DFT results

r²SCAN gives monoclinic Mg3Si4Sr2 [C2/m] a real dielectric function ε_1(633 nm) of 11 and an imaginary relative permittivity (2nk) at 633 nm of 14.

r²SCAN shifted to the HSE06 gap gives triclinic KLiSeO3·2H2O [P1] a refractive index at 589 nm for light polarized at 27° to a of 1.54, an index of refraction at 589 nm for light polarized 17° from the c-axis of 1.60 and a refractive index at 589 nm in a direction 10° from the b axis of 1.62.

r²SCAN predicts that monoclinic F6KRb3 [C2/m] has a hull distance of 75 meV/atom, an E_coh of 3.14 eV/atom and a theoretical density of 2.99 g/cm^3.

r²SCAN+SOC predicts that orthorhombic Cu2MgS4Si [Pmn21] has a magnitude of the valence-band spin splitting of 2 meV, a linear-in-k valence-band spin-splitting parameter of 0.12 eV Å and a magnitude of the conduction-band spin splitting of 0.00 meV.

r²SCAN gives tetragonal CuPt2Y [P4/mmm] a plasma frequency ω_p of 3.89 eV, a root-mean-square Fermi velocity of 7.87 ×10⁵ m/s, an interconnect figure of merit ρλ of 27.5 ×10⁻¹⁶ Ω m², a lowest Drude plasma frequency of 3.73 eV, a maximum plasma energy ħω_p of 4.18 eV and a ρλ product along the best axis of 23.6 ×10⁻¹⁶ Ω m².

r²SCAN gives NiTa3S6 [P6322] an EFG V_zz (Ni) of -0.13 ×10²¹ V/m², a quadrupole asymmetry parameter for nickel of 0.00, a magnitude of the Ni quadrupole coupling constant of 0.508 MHz, a highest Ni NQR frequency of 0.254 MHz, an EFG V_zz (S) of 4.15 ×10²¹ V/m² and a quadrupole asymmetry parameter for sulfur of 0.41.

r²SCAN+rVV10 predicts that Fr2AgBiCl6 [Fm-3m] has a highest Cl NQR frequency of 11.8 MHz.

r²SCAN gives orthorhombic B3CrMo [Cmcm] a DOS(E_F) of 0.34 per eV per atom.